Simulation summary

[HISS] tetragonal Li₂PtF₆(100) slab (space group P4₂/mnm), 4.6 Å thick film (remark: doubtful: it includes the strain energy of another functional's geometry): surface energy = 1.22 J/m2
[r²SCAN+SOC] VIr8 (space group I4/mmm), (110) surface, 11.4 Å film (remark: doubtful: it includes the strain energy of another functional's geometry): surface energy = 2.97 J/m2
[HSE06] hexagonal ScZrSnC(11-20) slab (space group P-6m2), 6.7 Å thick film (remark: doubtful: it includes the strain energy of another functional's geometry): surface energy = 1.86 J/m2
[r2SCAN] tetragonal BaSr₂Sc₂O₆(101) slab (space group I4/mmm), 12.0 Å thick film: surface energy = 0.75 J/m2
[r2SCAN] monoclinic Ti₂NbPd₈(100) slab (space group C2/m), 13.2 Å thick film: surface energy = 2.12 J/m2
[PET-OMat-S+D3(BJ) (machine-learned potential)] rhombohedral InAlSb₂(11-20) slab (space group R3m), 9.0 Å thick film: surface energy = 0.61 J/m2
[HSE06] Mg4In3Ga (space group P4/mmm), (110) surface, 9.1 Å film (remark: doubtful: it includes the strain energy of another functional's geometry): surface energy = 0.64 J/m2
[PBEsol] RuRh2Pt (space group P4mm), (110) surface, 5.7 Å film: surface energy = 2.77 J/m2
[PBEsol] Pd2Au3CuSn6 (space group P-3m1), (10-10) surface, 7.2 Å film: surface energy = 0.89 J/m2
[HSE06] monoclinic LiCdInSe₃(010) slab (space group Cm), 8.4 Å thick film: surface energy = 0.34 J/m2
[optPBE-vdW] tetragonal Pt₂Cu₃(001) slab (space group P4₂/m), 7.6 Å thick film (remark: doubtful: it includes the strain energy of another functional's geometry): surface energy = 1.76 J/m2
[PBEsol] orthorhombic BaCaCdAs₂(010) slab (space group Cmc2₁), 8.8 Å thick film: surface energy = 0.67 J/m2
[TM] rhombohedral NaRhSe₂(11-20) slab (space group R-3m), 7.6 Å thick film (remark: doubtful: it includes the strain energy of another functional's geometry): surface energy = 0.96 J/m2
[HSE06] tetragonal YbNi₂Ge₂(100) slab (space group I4/mmm), 4.0 Å thick film (remark: doubtful: it includes the strain energy of another functional's geometry): surface energy = 1.21 J/m2
[PBEsol] tetragonal Ti₃Ru₄Al(100) slab (space group I4/mmm), 8.6 Å thick film: surface energy = 2.82 J/m2
[HSE06] monoclinic Na₄GaI₅(110) slab (space group C2/m), 8.6 Å thick film: surface energy = 0.19 J/m2